Formula & Space group & System & Method & Result \\
\hline
orthorhombic ZnMg₅N₄ & Pmmn, orthorhombic & As on the N site (AsN) (6-fold site), 1-in-16 replacement & GGA-PBEsol & substitution energy E_sub 1.58 eV \\
orthorhombic Ga₂BN₂As & Imm2, orthorhombic & - & HSE & bulk modulus B 169 GPa \\
triclinic Cu₂Au₂Cs₄TeSe₂S & P1, triclinic & - & r²SCAN & average volume per atom 39.1 A^3/atom \\
BaPbOsO6 & P312 & - & HSE & computed largest gap near EF 0.953 eV; computed E_LUMO − E_HOMO 0.953 eV \\